First-principles data

4H-CSi (space group #186), Ta interstitial defect, lowest formation energy configuration for each q by DFT-HSE06 (remark: it may have changed its form; not checked against measurements) -> transition level above the valence band top at +2% biaxial strain in the (001) plane (+2/+1) 1.380 eV
β-N₄Si₃, O interstitial defect, lowest formation energy configuration for each q by DFT-HSE06 (remark: a doubtful state; it may have changed its form; not checked against measurements) -> transition level above the valence band top at +2% biaxial strain in the (001) plane (0/-2) 2.211 eV